DFT results

Compound  Symmetry  Case  Functional  Remark  Result
In3GaSe3S  Pm, no. 6  sheet, layer number N = 1  rVV10  -  cleavage energy 0.33 J m⁻²
CuGa5Te8 (copper gallium telluride)  C2, no. 5  neutral gallium vacancy defect (VGa) (site 3 of 4), vs. pure elements, 42 atoms/cell  HSE  doubtful: it includes the strain energy of another functional's geometry  formation energy 2.85 eV
Zn2SiO4  I-42m  (101) surface, 12.1 Å film  DFT-LDA  -  ionization potential (IP) 7.38 eV
GaAlPSb  P3m1, no. 156  neutral aluminum on the gallium site (AlGa) (site 3 of 3), 48-atom supercell  r²SCAN  -  average outward breathing displacement of the defect's nearest neighbours 0.006 Å; largest host-atom relaxation distance 0.021 Å
Ir3Ga2Al  P4/mmm  (101) surface, 8.6 Å film  r2SCAN+SOC  -  density of states within about 0.2 eV of the Fermi energy 0.289 states/eV per atom
PtSeTe  P-3m1, no. 164  neutral selenium vacancy defect (VSe), 24-atom supercell  rev-vdW-DF2  -  density of states within about 0.4 eV of the Fermi energy 0.388 states/eV per atom
Sc2SiO5 (scandium oxyorthosilicate)  I4_1/amd, no. 141  -  MACE-MPA-0 (machine-learned potential)  -  isotropic shear modulus μ (Hill approximation) 85.07 GPa; Young's modulus (Voigt–Reuss–Hill average) 216.1 GPa; stiffness matrix element C11 322.1 GPa; stiffness matrix element C12 111.1 GPa; stiffness matrix element C13 95.24 GPa; stiffness matrix element C33 201.3 GPa
TlFeBr3 (thallium iron bromide)  Pnma, no. 62  -  HSE  -  maximum atom-resolved spin moment 3.681 Bohr magnetons
Zr3TiMo2N6 (zirconium titanium molybdenum nitride)  C2/m, no. 12  -  HSE  -  density of states within about 0.4 eV of the Fermi energy 0.277 states/eV per atom
Au-Ag-Bi compound Au3Ag2Bi3  P6_3/mcm, no. 193  zinc-for-silver substitution (ZnAg), 1/8 substitution  GGA-PBEsol  -  substitutional energy -0.04 eV
Pd-Ni compound PdNi4  I4/m, no. 87  (110) face, 8.0 Å thick  r²SCAN  -  density of states within about 0.2 eV of the Fermi energy 1.148 states/eV per atom; spin polarization near the Fermi level -72.08 %; maximum atom-resolved spin moment 1.045 Bohr magnetons
Y2TeSe  P4mm  -  r²SCAN  -  average volume per atom 26.9 Å³ per atom